Computed values

With r²SCAN+rVV10, we obtain for ordered In₀.₈₇₅Al₀.₁₂₅As (P2₁2₁2, #18) a bulk modulus B0 of 62 GPa. With r²SCAN, we obtain for ordered Hf₀.₈Zr₀.₂N (I4/m, #87) a bulk modulus B0 of 278 GPa. With r²SCAN+rVV10, we obtain for KTeOF₅ (P1, #1) a bulk modulus B0 of 24 GPa. Calculations on Sc3GaO6 (P21/m) with r²SCAN+rVV10 yield a bulk modulus B0 of 114 GPa.